First-principles data

r²SCAN+rVV10 gives VWN3 in Pmc21, No. 26 a heat of formation of -0.82 eV/atom. r²SCAN+U predicts that Zn2Mn2Nb2O9 in P-3c1, No. 165 has a magnetization M of 0.00 μB/atom.